* Na2CdHfSe2Te2 (space group Fmm2): MACE-MPA-0 (machine-learned potential) VRH shear modulus G 6.41 GPa, Hill-averaged Young's modulus 17.56 GPa, isotropic Poisson ratio (VRH) 0.371, aggregate compressional wave velocity V$_{P}$ 2.669 km s⁻¹, polycrystalline shear wave velocity 1.210 km s⁻¹, elastic Debye temperature θ$_{D}$ 123.5 K